Calculated properties

| Crystal | System | Functional | Remark | Result |
|---|---|---|---|---|
| gas-phase reaction TiCl3(NHiPr) → TiCl3(NH2) + propene | - | ωB97M-V//PBE0-D3(BJ) | not checked against measurements | G(products) − G(reactants) at 500 K and 1 bar -11 kJ mol⁻¹ |
| gas-phase reaction MoCl4(NCMe)2 + NH3 → MoCl3(NH2)(NCMe)2 + HCl | NCMe: acetonitrile | ωB97M-V//PBE0-D3(BJ) | not checked against measurements | G(products) − G(reactants) at 500 K and 1 bar 24 kJ mol⁻¹; G(products) − G(reactants) at 700 K and 1 bar 19 kJ mol⁻¹ |
| gas-phase reaction WCl5(NH3) → WCl5 + NH3 | - | ωB97M-V//PBE0-D3(BJ) | this method missed its lab check; spin-orbit coupling is treated only roughly | G(products) − G(reactants) at 500 K and 1 bar 42 kJ mol⁻¹; G(products) − G(reactants) at 700 K and 1 bar 14 kJ mol⁻¹ |